Simulation summary

compound, symmetry, system, method, remark, net magnetization [μB per atom]
hexagonal FeGe, P6/mmm, "(10-10)-oriented surface, 11.3 Å thin film", PBEsol, doubtful, 0.74